Calculated properties

monoclinic hafnium oxide (space group P21/c), (C_O + Ca_Hf) complex, charge +2, on the O site with 3 Hf at 2.04 to 2.14 Å, atom: O with 1 C at 1.30 Å, 1 Ca at 2.35 Å and 2 Hf at 2.40 to 2.72 Å, 1.3 Å from the defect / r2SCAN ΔSCF (remark: such values missed their lab check) / O 1s core-level shift relative to the same site in the perfect crystal 2.88 eV / O 1s core-level shift with respect to the site-averaged pristine bulk value 2.63 eV / initial-state contribution to the O 1s core-level shift relative to the same site in the perfect crystal 2.58 eV / screening contribution to the O 1s binding-energy shift with respect to the corresponding site in the pristine crystal 0.30 eV